Crystal	Space group	Theory	Remark	Maximum zone-center phonon frequency (no LO-TO splitting) [cm⁻¹]
HgZn$_2$SeTe$_2$	Imm2	DFT-r2SCAN	without LO-TO splitting	213